Computed values

We ran r²SCAN on substitutional B on the Zr site in amorphous ZrB2 (mean over sites) (remark: not checked against measurements; a learned potential made the glass; some hops don't start from their lowest state; sites were chosen for an easy hop of the host's atom) and found that its barrier to hop into a neighbouring Zr vacancy is 0.77 eV.